First-principles data

Q: What does HSE06 with spin–orbit coupling give for hexagonal Rb3As in P6_3/mmc?
A: The undoped carriers of each sign (300 K) is 1.2e+16 per cm³, the undoped carriers of each sign (600 K) is 1.7e+18 per cm³ and the undoped carriers of each sign (900 K) is 1e+19 per cm³.

Task: estimate the r2SCAN with spin–orbit coupling result for electron transport in tetragonal Si2BAs in I-42d (remark: The undoped crystal's own electrons and holes change the coefficient by 10 μV/K or more up to 10¹⁸ per cm³ at 300 K, up to 10¹⁹ at 600 K and up to 10²⁰ at 900 K, and the second set's often at heavier doping and lower temperature too. Those values hang on the gap, and on giving electrons and holes the same relaxation time. r2SCAN usually makes a gap too narrow. HSE06 gives these bands a gap of 0.58 eV).
Answer: Seebeck coefficient at 300 K (doping 1e+18 per cm³) -434 μV/K, Seebeck coefficient at 300 K (doping 1e+19 per cm³) -263 μV/K, Seebeck coefficient at 300 K (doping 1e+20 per cm³) -104 μV/K and Seebeck coefficient at 300 K (doping 1e+21 per cm³) -21 μV/K

Q: What does HSE06 with spin–orbit coupling give for holes in Ca4Bi2O in I4/mmm?
A: The Seebeck coefficient at 300 K (doping 1e+18 per cm³) is 378 μV/K, the Seebeck coefficient at 300 K (doping 1e+19 per cm³) is 192 μV/K and the Seebeck coefficient at 300 K (doping 1e+20 per cm³) is 61 μV/K.

Q: What does r2SCAN with spin–orbit coupling give for hole carriers in rhombohedral Sc6WO12 in R-3?
A: The highest power factor over relaxation time (300 K) is 16 ×10¹⁰ W/(m K² s), the highest power factor over relaxation time (600 K) is 23 ×10¹⁰ W/(m K² s) and the highest power factor over relaxation time (900 K) is 26 ×10¹⁰ W/(m K² s).

Q: What does r2SCAN and r2SCAN+rVV10 give for rhombohedral Mg2TeS in R3m?
A: The highest polar longitudinal frequency is 394 cm-1.

Task: estimate the r2SCAN with spin–orbit coupling result for hole carriers in monoclinic Hf(SeO3)2 in P2_1/c.
Answer: Seebeck coefficient at 600 K (doping 1e+18 per cm³) 804 μV/K, Seebeck coefficient at 600 K (doping 1e+19 per cm³) 605 μV/K, Seebeck coefficient at 600 K (doping 1e+20 per cm³) 408 μV/K and Seebeck coefficient at 600 K (doping 1e+21 per cm³) 219 μV/K

Task: estimate the r²SCAN result for tetragonal SrCr2As2 in I4/mmm.
Answer: percent change of axes for 1 percent of volume (a) 0.29 and percent change of axes for 1 percent of volume (c) 0.43

Q: What does r2SCAN+U give for ilmenite-type NiMnO3 (absolute temperature 600 K)?
A: The lattice thermal conductivity (a) is 11 W/(m K), the lattice thermal conductivity (b) is 11 W/(m K) and the lattice thermal conductivity (c) is 9.7 W/(m K).

Q: What does r2SCAN+rVV10 and r2SCAN give for orthorhombic Cs2WSe4 in Pnma?
A: The strongest infrared line is 315 cm-1, the strongest infrared line's intensity is 154 km/mol, the total infrared intensity is 557 km/mol and the highest polar longitudinal frequency is 328 cm-1.

Q: What does r²SCAN give for rhombohedral Zn4SeS3 in R3m?
A: The vibrational free energy (50 K) is 36 meV/atom, the vibrational free energy (100 K) is 33 meV/atom, the vibrational free energy (200 K) is 16 meV/atom, the vibrational free energy (298 K) is -11 meV/atom, the vibrational free energy (600 K) is -137 meV/atom and the vibrational free energy (1000 K) is -362 meV/atom.

Task: estimate the r2SCAN with spin–orbit coupling result for electron transport in orthorhombic BaAl2Si3O4N4 in Cmc2_1.
Answer: Seebeck coefficient at 900 K (doping 1e+18 per cm³) -571 μV/K, Seebeck coefficient at 900 K (doping 1e+19 per cm³) -374 μV/K, Seebeck coefficient at 900 K (doping 1e+20 per cm³) -188 μV/K and Seebeck coefficient at 900 K (doping 1e+21 per cm³) -58 μV/K

Q: What does r2SCAN+U give for rhombohedral Ni2MnTi3(PO4)6 in R3 (absolute temperature 600 K)?
A: The frequency below which heat is carried in 100 nm grains (50%) is 61 cm-1 and the frequency below which heat is carried in 100 nm grains (90%) is 241 cm-1.

Task: estimate the r²SCAN result for the Pt 4f XPS peak of orthorhombic NbPt3 in Pmmn (reference: platinum, in space group 225).
Answer: binding energy from the Fermi level 71.69 eV, binding energy shift 0.62 eV, initial state part of the shift 0.21 eV and screening part of the shift 0.41 eV

Q: What does r2SCAN with spin–orbit coupling give for orthorhombic YNbPd2Sn2 in Pmn2_1 (remark: The undoped crystal's own electrons and holes change the coefficient by 10 μV/K or more up to 10¹⁹ per cm³ at 600 K and up to 10²⁰ at 900 K, and the second set's often at heavier doping and lower temperature too. Those values, of which some even have their sign reversed, hang on the gap, and on giving electrons and holes the same relaxation time. HSE06 gives these bands a gap of 0.54 eV)?
A: The undoped carriers of each sign (300 K) is 9.8e+15 per cm³, the undoped carriers of each sign (600 K) is 2.4e+18 per cm³ and the undoped carriers of each sign (900 K) is 2.1e+19 per cm³.

Q: What does r²SCAN give for tetragonal CuAl5Se8 in P-42m (absolute temperature 600 K)?
A: The lattice thermal conductivity (a) is 3.3 W/(m K), the lattice thermal conductivity (b) is 3.3 W/(m K) and the lattice thermal conductivity (c) is 1.9 W/(m K).

Task: estimate the r2SCAN and r2SCAN+rVV10 result for orthorhombic ZnBeTe2 in Pmn2_1.
Answer: refractive indices for light polarised (along a) 2.702, refractive indices for light polarised (along b) 2.737 and refractive indices for light polarised (along c) 2.708